Simulation summary

crystal & system & theory & remark & ¹⁷O quadrupolar coupling constant C_Q [MHz] \\
\hline
a-InGaZnO$_4$ (cooling rate 3 K/ps) & O atom (bonded to 2 In and 1 Ga; 3.68 Å from the defect) at interstitial H (charge -1; as a hydroxyl; nearest metals Ga at 2.4 Å, In at 2.7 Å, Ga at 2.7 Å, In at 2.9 Å and Ga at 3.2 Å) & HSE06 on r2SCAN geometries & such values missed their lab check; a learned potential made the glass; it may ionize in a larger cell; metals trap two of the electrons, and in HSE06 such forms are almost never as stable as charge +1 & 4.94 \\